| crystal | symmetry | case | functional | result |
|---|---|---|---|---|
| ordered SnSe<sub>0.75</sub>S<sub>1.25</sub> | Cm | - | r2SCAN+rVV10 | average volume per atom 24.4 Å³/atom |
| ScHfSb | P63/mmc | no spin | r²SCAN | crystallographic density D<sub>x</sub> 8.81 g cm⁻³; cohesive energy per atom 4.73 eV per atom; DOS at the Fermi level 0.524 per eV per atom |